Calculated properties

With HSE, we obtain for C on Si's site near the interface of nitrided SiO2 on 4H-SiC(11-20) (0.9 Å into the 4H-SiC from interface 2, at a site bonded to 1 C + 2 N + 1 O) (remark: one site in one model; shallow levels aren't counted) a stable charge state across the 4H-SiC band gap of 0.00 e.